DFT results

LDA predicts that Zr₅Ga₂C₃ in No. 12 has a mean density of states in a window of roughly ±0.4 eV centred on E_F of 0.351 states/eV per atom.
WC predicts that AlB2-type TiB₂ in No. 191 has a mean density of states in a window of roughly ±0.4 eV centred on E_F of 0.139 states/eV per atom.
rMS-RPBEl predicts that a Ru dopant on a Co site in C15 NbCo₂ in No. 227 (1 in 16) has a mean density of states in a window of roughly ±0.4 eV centred on E_F of 1.426 states/eV per atom.
LDA predicts that PtPd3Ni4Si8 in Pm has a mean density of states in a window of roughly ±0.4 eV centred on E_F of 0.275 states/eV per atom.
GGA-PBEsol gives Ba2MgAg3Zn4 in C222 a mean density of states in a window of roughly ±0.4 eV centred on E_F of 0.562 states/eV per atom.
GGA-PBEsol gives a neutral Se-on-Sn antisite defect in Ag₂CuSnSe₄ in No. 121 (32-atom cell) a mean density of states in a window of roughly ±0.4 eV centred on E_F of 0.470 states/eV per atom.
r²SCAN predicts that a vanadium dopant on a Ti site in ε-Ti₂N (25% V) (remark: doubtful: the average over energy may be far from the value at the Fermi level itself, and can even change the other way) has a mean density of states in a window of roughly ±0.4 eV centred on E_F of 0.553 states/eV per atom.
HISS predicts that Ni6ZnAl8 in R-3 has a mean density of states in a window of roughly ±0.4 eV centred on E_F of 0.221 states/eV per atom.
r²SCAN predicts that a W dopant on a Cr site in CrPd₃Au₂ in No. 12 (1 in 6) (remark: not the ground state) has a mean density of states in a window of roughly ±0.4 eV centred on E_F of 0.629 states/eV per atom, a spin polarization around the Fermi energy of 38.84 %, a total magnetic moment per cell of 18.76 μ_B and a highest spin moment of any atom of 3.497 μ_B.
TM gives a neutral missing Mg atom in Mg₂Sc₆C in No. 225 (36-atom cell) (remark: doubtful: the average over energy may be far from the value at the Fermi level itself, and can even change the other way) a mean density of states in a window of roughly ±0.4 eV centred on E_F of 1.120 states/eV per atom.
GGA-PBEsol predicts that LaYRu4 in F-43m has a mean density of states in a window of roughly ±0.4 eV centred on E_F of 1.379 states/eV per atom.
OFR2 predicts that a neutral missing Ta atom in Ta₂NbIr in No. 131 (32-atom cell) has a mean density of states in a window of roughly ±0.4 eV centred on E_F of 0.670 states/eV per atom.